Calculated properties

Sc6ZnAl5 (Cmmm); r2SCAN meta-GGA; V/N: 19.1 Å3/atom
MgHgI2 (R-3m), (11-20) surface, 10.2 Å film; HSE06 hybrid DFT; E_vac − E_CBM: 2.70 eV